| compound | space group | method | result |
|---|---|---|---|
| CsKLiCl3 | Cmcm | r2SCAN+rVV10 | Cs-site V_zz -1.17 ×10²¹ V/m²; electric field gradient asymmetry η at the cesium nucleus 0.81; absolute value of the nuclear quadrupole coupling constant of cesium 0.097 MHz; maximum cesium nuclear quadrupole resonance (NQR) frequency 0.019 MHz; K-site V_zz -1.21 ×10²¹ V/m²; electric field gradient asymmetry η at the potassium nucleus 0.65 |
| In6SnI8 | R-3 | r2SCAN+rVV10 | In-site V_zz -2.26 ×10²¹ V/m²; electric field gradient asymmetry η at the indium nucleus 0.56; absolute value of the nuclear quadrupole coupling constant of indium 42.1 MHz; maximum indium nuclear quadrupole resonance (NQR) frequency 6.84 MHz; Sn-site V_zz 1.08 ×10²¹ V/m²; electric field gradient asymmetry η at the tin nucleus 0.00 |
| KLiCeO3 | P21/m | DFT-r2SCAN | K-site V_zz -1.97 ×10²¹ V/m²; electric field gradient asymmetry η at the potassium nucleus 0.08; absolute value of the nuclear quadrupole coupling constant of potassium 2.87 MHz; maximum potassium nuclear quadrupole resonance (NQR) frequency 1.44 MHz; Li-site V_zz 0.12 ×10²¹ V/m²; electric field gradient asymmetry η at the lithium nucleus 0.45 |
| GaSbO3 | R-3 | r2SCAN+rVV10 | Ga-site V_zz 0.85 ×10²¹ V/m²; electric field gradient asymmetry η at the gallium nucleus 0.00; absolute value of the nuclear quadrupole coupling constant of gallium 3.53 MHz; maximum gallium nuclear quadrupole resonance (NQR) frequency 1.76 MHz; Sb-site V_zz -35.4 ×10²¹ V/m²; electric field gradient asymmetry η at the antimony nucleus 0.00 |